compound & symmetry & case & experiment & method & remark & result \\
\hline
CsRbSn$_{2}$O$_{3}$ & R-3m & - & - & PBEsol & without LO-TO splitting & top optical phonon 672 cm-1 \\
ordered In$_{0.5}$Ga$_{0.5}$Sb & R3m & - & In0.5Ga0.5Sb (alloy, F-43m): band gap 0.34 eV & PBEsol & - & calculated band gap 0.00 eV \\
MnAl (manganese aluminum) & Pm-3m & -0.5% (110) biaxial strain & unstrained MnAl (τ, P4/mmm): ordered moment 1.94 μB (for Mn) & LDA & - & density of states within about 0.2 eV of the Fermi level 1.186 states/eV per atom; mean Fermi velocity 2.349 10⁵ m/s; spin polarisation near the Fermi level -78.27 %; largest spin moment on one atom 1.865 μB \\
W$_{3}$Ti$_{2}$Si$_{2}$C$_{7}$ & R3m & at 1.5 GPa & - & PBEsol & - & volume 12.0 Å³/atom \\
Fe2NiB & I-4 & - & - & r2SCAN+rVV10 & - & density of states within about 0.4 eV of the Fermi level 0.640 states/eV per atom; spin polarisation near the Fermi level -50.30 %; largest spin moment on one atom 2.752 μB \\
SrMgAl$_{4}$ & F-43m & - & - & PBEsol & - & density of states within about 0.2 eV of the Fermi level 0.478 states/eV per atom \\
KF$_{2}$H & R-3m & - & KF2H (I4/mcm): refractive index 1.352 (at 589 nm, middle principal value) & PBEsol & - & lowest optical phonon at the zone centre (negative if imaginary) 132.1 cm⁻¹; mean electronic relative permittivity 1.717; long-wavelength refractive index (mean over directions) 1.310; birefringence (extraordinary less ordinary index) 0.046 \\
ordered Sb$_{3}$Te$_{0.5}$Se$_{1.5}$ & Pm & - & - & r2SCAN & - & density of states within about 0.2 eV of the Fermi level 0.404 states/eV per atom \\